Simulation summary

one Cu adatom on free-standing graphene with an alternating N,O rim-substituted divacancy (4 substituted sites)
functional: r²SCAN+rVV10
remark: this method missed its lab check
maximum binding energy over all sites, relative to the free atom (positive = bound): 3.02 eV
energy at the top of the pass-through barrier, relative to the atom far from the sheet: -2.98 eV
energy relative to bulk Cu at its deepest site: 1.12 eV
energy relative to bulk Cu at the transition state for passing through: 1.16 eV
ΔE at the most stable site, relative to an adatom on the defect-free sheet: -2.39 eV
transition-state energy for passing through the sheet, relative to an adatom on the pristine sheet: -2.35 eV

0.5 ML O(3-fold hollow)/Mo(110)-(2×1), surface Mo atom (bonded to 2 O and 10 Mo, and to O of the adsorbate; 1.1 Å below the adsorbate-free surface's top heavy atom) beside intact adsorbed butanal, 0.89 nm⁻² coverage
functional: r²SCAN ΔSCF on r²SCAN+rVV10 geometries
remark: its lab check passed, but had no case like this
binding energy Eb of the molybdenum 3d5/2 level with respect to the Fermi energy after calibration to one experimental line: 228.40 eV
XPS chemical shift of Mo 3d5/2 from the substrate component: 0.50 eV
Mo 3d5/2 BE shift from the substrate line (initial-state part only): 0.57 eV
Mo 3d5/2 core-level shift from the substrate line (final-state part only): -0.07 eV

amorphous indium gallium zinc oxide with an atomic ratio of In:Ga:Zn = 3:1:1, O atom (bonded to 1 In, 1 Ga and 1 Zn; 2.92 Å from the defect) at an O vacancy (charge +2; the missing O was bonded to 2 In and 2 Zn; nearest metals Zn at 2.2 Å, Zn at 2.7 Å, In at 2.9 Å, Ga at 3.1 Å and Ga at 3.1 Å)
functional: LAK on r²SCAN geometries
remark: such values missed their lab check; a learned potential made the glass
¹⁷O quadrupolar coupling constant C_Q: 5.43 MHz

pair of neutral Rh and Au atoms in vacuum, lowest state found, referenced to the free atoms
functional: scalar-relativistic LDA
remark: not checked against measurements
interaction energy ΔE_int at 0.9 Å: 431.7 eV
interaction energy ΔE_int at 1 Å: 264.4 eV
interaction energy ΔE_int at 1.1 Å: 165.5 eV
interaction energy ΔE_int at 1.2 Å: 105.1 eV
interaction energy ΔE_int at 1.3 Å: 66.36 eV
interaction energy ΔE_int at 1.4 Å: 41.32 eV

amorphous indium gallium zinc oxide with an atomic ratio of In:Ga:Zn = 2:2:1, O atom (neighbours Ga at 1.82 Å (which has 4 O), Ga at 2.06 Å (5 O), Zn at 2.06 Å (4 O), In at 2.25 Å (6 O)), quenched, defect-free, sample ID 7
functional: r²SCAN ΔSCF
remark: not checked against measurements; a learned potential made the glass
O 1s binding energy relative to the average for oxygen in the defect-free film: 0.34 eV

α-alumina (R-3c, #167), As_O center, defect charge of -1
functional: HSE
on-site force constant of As along the softest direction: 13.4 eV/Å²
middle eigenvalue of the on-site force-constant matrix of As: 34.4 eV/Å²
on-site IFC of As (stiffest axis): 47.1 eV/Å²

clean C54-TiSi2(001), reaction MoCp2H2 → C10H11Mo* + H* (by C-H scission, with further changes of bonds; MoCp2H2 = bis(cyclopentadienyl)dihydridomolybdenum), cell footprint 1.57 nm², gas pressure set to 10 Pa
functional: transition-state theory on r²SCAN+rVV10
remark: this method missed its lab check on sticking probabilities; a higher saddle may lie on the way; the adsorbed molecule has a nearly broken bond; the slab has a lower form; with estimated vibrations
log10 of the frequency factor for reaction of the adsorbed molecule in s⁻¹ at 250 °C: 13.4
lg(k/s⁻¹) for the reaction starting from the adsorbed state, 250 °C: 10.2

RuO4 on am-HfO2 with a surface OH concentration of 6.7×10¹⁴ cm⁻², not dissociated, surface concentration 0.84E14 cm-2
functional: RPBE-D3//r²SCAN+rVV10
remark: not checked against measurements; the gap nearly closes, so it's sensitive to the cell and method; one small patch, and a learned potential made the glass
electronic adsorption energy ΔE_ads, exothermic negative: -0.67 eV

GeS2 (amorphous), reaction Ge-S + HF → Ge-F + H-S of one molecule with one Ge-S bond, single site chosen for a low-energy product: bond length 2.14 Å, Ge under attack with 3 S neighbors, departing S with 2 Ge neighbors and a bond angle of 100°
functional: r²SCAN+rVV10
remark: a learned potential made the glass; the molecule splits at another bond first; the attacked bond doesn't fully break
ZPVE contribution to the reaction energy ΔEr (w.r.t. the gas-phase reactant and guest-free glass): 0.02 eV

Br in place of one Nb atom 4.1 Å below the Si-terminated NbSi2(10-12) surface, Br relaxes off the site
functional: BEEF-vdW on rescaled rev-vdW-DF2 geometries
remark: the same calculation in rev-vdW-DF2 missed its lab check on pure metals; a host atom moved far off its site
formation energy of substitutional Br on the Nb site relative to HBr(g) − 1/2 H2(g) and Nb(s): 6.14 eV

tungsten (Im-3m, #229), uniaxial strain εzz, z ⊥ (111), εxx = εyy = εxy = 0
functional: r²SCAN
stiffness of the softest long-wavelength acoustic mode at a tensile strain of 27%: 26.7 GPa

1.85 at.% N-substituted Si (Fd-3m, impurity density 9.2×10²⁰ cm⁻³), periodic dopant array, charge state q = 0, cell fixed to the undoped r2SCAN lattice, local symmetry 3m
functional: r²SCAN
remark: not checked against measurements; another form is close in energy, and other methods may prefer it
average N nearest-neighbor distance: 2.181 Å
distance from N to its closest neighboring atom: 1.867 Å
maximum N–ligand bond length: 3.124 Å
N offset from the regular lattice position: 0.53 Å
total magnetic moment per dopant: 0.93 μ_B
⟨dNN⟩ of the replaced atom in the pure host: 2.357 Å